Simulation summary

Rb2MnP2S6 (No. 14) was studied in r²SCAN+rVV10, where its T_N equals 7.0 K, its magnetic transition temperature (MFA) equals 29 K and its paramagnetic Curie–Weiss temperature equals -30 K.

Ca3Ni4Si4N3 (I4/mmm) was studied in r2SCAN, where its optical dielectric constant (real part, 633 nm) equals 2.1 and its imaginary part of the dielectric constant at a wavelength of 633 nm equals 6.9.

CrNi6Rh (P-6m2) was studied in r2SCAN, where its formation energy from the elements equals 0.04 eV/atom.

RaNpO3 (No. 74) was studied in r2SCAN, where its net magnetic moment μ equals 0.00 μ_B/atom.

Within r2SCAN, La2Pd2Pt4P (No. 139) is found to have a formation energy from the elements of -0.96 eV/atom.

Within r2SCAN, Au8ZnAl2 (No. 12) is found to have an Al quadrupolar coupling magnitude of 5.35 MHz and a highest NQR transition frequency for Al of 1.60 MHz.

Within r2SCAN, La2Rh3IrGe4 (No. 115) is found to have a K_0 of 145 GPa.

Within r²SCAN+rVV10, Rb4Ce3DyS8 (No. 166) is found to have a formation energy from the elements of -2.14 eV/atom.

GeO2 (No. 70) was studied in r2SCAN, where its DOS effective mass m_d* of the conduction band equals 0.41 m₀, its CB effective density of states at 300 K equals 6.6e+18 cm⁻³, its energy separation between the two lowest conduction bands equals 2.81 eV, its hole mass equals 5.4 m₀, its hole DOS mass m_dh equals 5.3 m₀ and its effective DOS N_v (T = 300 K) equals 3.1e+20 cm⁻³.

Mn3Ni (No. 123) was studied in r2SCAN, where its local magnetic moment on Ni equals 0.93 μB.

Sr3Co3O8 (Cm) was studied in r²SCAN+U, where its E above hull equals 63 meV per atom and its volumetric mass density equals 5.41 g/cc.

The 121Sb Mössbauer spectrum of LaZrSb3 (Pbcm) was studied in r²SCAN+rVV10, where its average Mössbauer isomer shift (IS) referenced to InSb equals -0.11 mm/s.